{"compound": "AlF7Hf", "space_group": "P2_1", "method": "DD-r2SCANH with spin-orbit coupling", "excess of the least direct gap over the band gap by DD-r2SCANH [eV]": 0.00}
{"compound": "KNaZnO2", "space_group": "C2/m", "method": "DD-r2SCANH with spin-orbit coupling", "excess of the least direct gap over the band gap by DD-r2SCANH [eV]": 0.00}
{"compound": "Cd2Te3Zn", "space_group": "Imm2", "method": "DD-r2SCANH with spin-orbit coupling", "excess of the least direct gap over the band gap by DD-r2SCANH [eV]": 0.00}
{"compound": "KScMo2O8 (potassium scandium double molybdate)", "space_group": "P-3m1", "method": "DD-r2SCANH with spin-orbit coupling", "excess of the least direct gap over the band gap by DD-r2SCANH [eV]": 0.00}
{"compound": "CaSe4Y2", "space_group": "P2/m", "method": "DD-r2SCANH with spin-orbit coupling", "excess of the least direct gap over the band gap by DD-r2SCANH [eV]": 0.00}
{"compound": "CsF3Ge", "space_group": "R3m", "method": "DD-r2SCANH with spin-orbit coupling", "excess of the least direct gap over the band gap by DD-r2SCANH [eV]": 0.00}
{"compound": "SrSbS2Cl", "space_group": "Pnma", "method": "DD-r2SCANH with spin-orbit coupling", "excess of the least direct gap over the band gap by DD-r2SCANH [eV]": 0.00}
{"compound": "F4Rb3Tl", "space_group": "Pm-3m", "method": "DD-r2SCANH with spin-orbit coupling", "excess of the least direct gap over the band gap by DD-r2SCANH [eV]": 0.00}
{"compound": "Y2Se2S", "space_group": "Cmcm", "method": "DD-r2SCANH with spin-orbit coupling", "excess of the least direct gap over the band gap by DD-r2SCANH [eV]": 0.54}
{"compound": "BiLi7O6", "space_group": "R3m", "method": "DD-r2SCANH with spin-orbit coupling", "excess of the least direct gap over the band gap by DD-r2SCANH [eV]": 0.14}
{"compound": "I5LaSn", "space_group": "Cmcm", "method": "DD-r2SCANH with spin-orbit coupling", "excess of the least direct gap over the band gap by DD-r2SCANH [eV]": 0.58}
{"compound": "AcO2Rb", "space_group": "R-3m", "method": "DD-r2SCANH with spin-orbit coupling", "excess of the least direct gap over the band gap by DD-r2SCANH [eV]": 0.35}
{"compound": "Hg3(BO3)2 (mercury(II) orthoborate)", "space_group": "R-3c", "method": "DD-r2SCANH with spin-orbit coupling", "excess of the least direct gap over the band gap by DD-r2SCANH [eV]": 0.11}
{"compound": "Ca2H3I", "space_group": "P-3m1", "method": "DD-r2SCANH with spin-orbit coupling", "excess of the least direct gap over the band gap by DD-r2SCANH [eV]": 0.74}
{"compound": "CeLiNS", "space_group": "P4/nmm", "method": "DD-r2SCANH with spin-orbit coupling", "excess of the least direct gap over the band gap by DD-r2SCANH [eV]": 0.00}
{"compound": "O4Ra2Ti", "space_group": "Cmcm", "method": "DD-r2SCANH with spin-orbit coupling", "excess of the least direct gap over the band gap by DD-r2SCANH [eV]": 0.05}
{"compound": "CsNaSe", "space_group": "P4/nmm", "method": "DD-r2SCANH with spin-orbit coupling", "excess of the least direct gap over the band gap by DD-r2SCANH [eV]": 0.13}
{"compound": "AuLi3Na2O4", "space_group": "C2/m", "method": "DD-r2SCANH with spin-orbit coupling", "excess of the least direct gap over the band gap by DD-r2SCANH [eV]": 0.00}
{"compound": "LaAs2 (lanthanum diarsenide)", "space_group": "Cc", "method": "DD-r2SCANH with spin-orbit coupling", "excess of the least direct gap over the band gap by DD-r2SCANH [eV]": 0.21}
{"compound": "AcO6Ra2Ta", "space_group": "R-3", "method": "DD-r2SCANH with spin-orbit coupling", "excess of the least direct gap over the band gap by DD-r2SCANH [eV]": 0.03}
{"compound": "Li2HgCl4", "space_group": "I-42m", "method": "DD-r2SCANH with spin-orbit coupling", "excess of the least direct gap over the band gap by DD-r2SCANH [eV]": 0.00}
{"compound": "KPtRbTe2", "space_group": "Imm2", "method": "DD-r2SCANH with spin-orbit coupling", "excess of the least direct gap over the band gap by DD-r2SCANH [eV]": 0.55}
{"compound": "Ba2O6TaTl", "space_group": "R-3", "method": "DD-r2SCANH with spin-orbit coupling", "excess of the least direct gap over the band gap by DD-r2SCANH [eV]": 0.33}
{"compound": "O4Pb2Th", "space_group": "I4/mmm", "method": "DD-r2SCANH with spin-orbit coupling", "excess of the least direct gap over the band gap by DD-r2SCANH [eV]": 0.17}
{"compound": "As3Cu2P", "space_group": "P-1", "method": "DD-r2SCANH with spin-orbit coupling", "excess of the least direct gap over the band gap by DD-r2SCANH [eV]": 0.13}
{"compound": "O11PbTa2V2", "space_group": "Cm", "method": "DD-r2SCANH with spin-orbit coupling", "excess of the least direct gap over the band gap by DD-r2SCANH [eV]": 0.05}
{"compound": "LiBC (lithium borocarbide)", "space_group": "P6_3/mmc", "method": "DD-r2SCANH", "excess of the least direct gap over the band gap by DD-r2SCANH [eV]": 0.34}
{"compound": "SrTe4Y2", "space_group": "P2/m", "method": "DD-r2SCANH with spin-orbit coupling", "excess of the least direct gap over the band gap by DD-r2SCANH [eV]": 0.00}
{"compound": "AsBrSn", "space_group": "P-3m1", "method": "DD-r2SCANH with spin-orbit coupling", "excess of the least direct gap over the band gap by DD-r2SCANH [eV]": 0.00}
{"compound": "O3SbTl", "space_group": "P-31c", "method": "DD-r2SCANH with spin-orbit coupling", "excess of the least direct gap over the band gap by DD-r2SCANH [eV]": 0.05}
{"compound": "AsGa2H3P2SeZn", "space_group": "Cmc2_1", "method": "DD-r2SCANH with spin-orbit coupling", "excess of the least direct gap over the band gap by DD-r2SCANH [eV]": 0.00}
{"compound": "RbBr5", "space_group": "P63/mmc", "method": "DD-r2SCANH with spin-orbit coupling", "excess of the least direct gap over the band gap by DD-r2SCANH [eV]": 0.00}